formula, space group, system, theory, remark, result
Pt2Cu, "I41/amd, tetragonal", -, r²SCAN, doubtful, N(E) within ~0.4 eV of E_F 0.368 states/eV per atom
Sn2Ge4Te7, R-3m, "Si substituting for Ge (site 2 of 2), 1 in 16", DFT-LDA, -, N(E) within ~0.4 eV of E_F 0.438 states/eV per atom
Ti2Ga, "I4/mmm, tetragonal", "neutral Ti_Ga center, 27 atoms per supercell", r2SCAN+SOC, -, N(E) within ~0.4 eV of E_F 0.829 states/eV per atom
Ti5V3C4, Cm, "neutral Ti vacancy (site 4 of 5), 36-atom cell", HSE12s, -, N(E) within ~0.4 eV of E_F 0.499 states/eV per atom
Hf3TiN4, "Cmmm, orthorhombic", -, mBEEF, -, N(E) within ~0.4 eV of E_F 0.380 states/eV per atom
FeB-type TiSi, "Pnma, orthorhombic", "Pt_Si center, site fraction 1/16", rev-vdW-DF2, -, N(E) within ~0.4 eV of E_F 0.532 states/eV per atom
Hf2Cr3Mn, "R-3m, rhombohedral", "neutral V_Cr center, 24 atoms per supercell", GGA-PBEsol, -, N(E) within ~0.4 eV of E_F 0.966 states/eV per atom
Sn4Ge3, "P1, triclinic", "neutral V_Ge center (site 6 of 6), 28 atoms per supercell", HISS, -, N(E) within ~0.4 eV of E_F 0.213 states/eV per atom
ScNi2Zn10, "P-1, triclinic", -, HSE, -, N(E) within ~0.4 eV of E_F 0.322 states/eV per atom
Ba2AuCuAs2, "P-6m2, hexagonal", "Cd_Cu center, site fraction 1/4", GGA-PBEsol, -, N(E) within ~0.4 eV of E_F 0.340 states/eV per atom
LaCu7O12, "Im-3, cubic", "neutral V_O center, 40 atoms per supercell", HSE03, -, N(E) within ~0.4 eV of E_F 0.272 states/eV per atom
Pt3Ni5GeSi3, "Pm, monoclinic", -, GGA-PBEsol, -, N(E) within ~0.4 eV of E_F 0.254 states/eV per atom
MgCuP, "P63/mmc, hexagonal", "Ga_Mg center, 12.5% Ga doping", HSE03, -, N(E) within ~0.4 eV of E_F 0.148 states/eV per atom
Sc6As2S, "C2/m, monoclinic", -, GGA-PBEsol, -, N(E) within ~0.4 eV of E_F 0.936 states/eV per atom; arithmetic mean of the Voigt and Reuss shear moduli 52.35 GPa; modulus of elasticity (Hill average) 130.5 GPa; Poisson's ratio ν_H in the Hill approximation 0.246; longitudinal sound speed in the polycrystalline material 6.056 km/s; v_t (polycrystal) 3.514 km/s
Mn4FeNi5, "C2/m, monoclinic", -, GGA-PBEsol, -, N(E) within ~0.4 eV of E_F 0.996 states/eV per atom; spin polarization ratio near the Fermi energy -54.92 %; largest local magnetic moment (spin contribution) 3.381 Bohr magnetons
Sc5Co, P-1, -, r²SCAN, -, N(E) within ~0.4 eV of E_F 1.154 states/eV per atom
TaRu3, "P63/mmc, hexagonal", "neutral V_Ta center, 24 atoms per supercell", HSE, -, N(E) within ~0.4 eV of E_F 0.845 states/eV per atom
CoAl4, I4/mmm, "Si substituting for Al (12-fold site), 1 in 36", GGA-PBEsol, -, N(E) within ~0.4 eV of E_F 0.452 states/eV per atom
HfTa2Nb3N6, "P-6m2, hexagonal", "S_N center (next to 6 Nb), site fraction 1/24", DFT-LDA, -, N(E) within ~0.4 eV of E_F 0.241 states/eV per atom
SrCuO2, Cmcm, "Ag substituting for Sr, 1 in 8", optB88-vdW, -, N(E) within ~0.4 eV of E_F 0.166 states/eV per atom
4Hc-TaSe2, "P63mc, hexagonal", "I_Se center (site 2 of 4), site fraction 1/24", HSE06+D3(BJ), -, N(E) within ~0.4 eV of E_F 0.535 states/eV per atom
SnGe3Si, "Cm, monoclinic", "neutral Ge_Si center (site 2 of 2), 30 atoms per supercell", vdW-DF-cx, -, N(E) within ~0.4 eV of E_F 0.055 states/eV per atom
C54 TiSi2, Fddd, "Cd substituting for Si, 25% Cd", rSCAN, -, N(E) within ~0.4 eV of E_F 0.700 states/eV per atom
LaHf2Ir2, "I4/mmm, tetragonal", "neutral Hf_La center, 25 atoms per supercell", r²SCAN, -, N(E) within ~0.4 eV of E_F 0.776 states/eV per atom
Hf2TaSe6, -, "neutral Se vacancy in a sheet, 36-atom cell", r²SCAN, "doubtful: the average over energy may be far from the value at the Fermi level itself, and can even change the other way", N(E) within ~0.4 eV of E_F 0.435 states/eV per atom
Ag2P2O7, "C2/m, monoclinic", "neutral V_O center (site 2 of 3), 33 atoms per supercell", HSE, -, N(E) within ~0.4 eV of E_F 0.194 states/eV per atom
MgCd4O5, I4/m, -, optPBE-vdW, -, N(E) within ~0.4 eV of E_F 0.193 states/eV per atom
TiTaCo2Al4, "P4mm, tetragonal", "vanadium atom occupying a tantalum lattice site, site fraction 1/4", vdW-DF3-opt1, -, N(E) within ~0.4 eV of E_F 0.744 states/eV per atom
Nb2Pd9Bi, "P4/mmm, tetragonal", "neutral V_Nb center, 24 atoms per supercell", HSE, -, N(E) within ~0.4 eV of E_F 0.302 states/eV per atom
RuAgO4, C2/c, "neutral Ru vacancy, 24-atom cell", HSE, "doubtful: the average over energy may be far from the value at the Fermi level itself, and can even change the other way", N(E) within ~0.4 eV of E_F 0.150 states/eV per atom
MnFe3Si4, R3, "Ge substituting for Si (next to 6 Fe, 1 Mn and 6 Si), 1 in 16", AM05, -, N(E) within ~0.4 eV of E_F 0.915 states/eV per atom; spin polarization ratio near the Fermi energy -5.57 %; net spin magnetisation per cell 3.427 Bohr magnetons; largest local magnetic moment (spin contribution) 0.479 Bohr magnetons
Y3RhPd2In2Sn, "Cm, monoclinic", -, GGA-PBEsol, -, N(E) within ~0.4 eV of E_F 0.641 states/eV per atom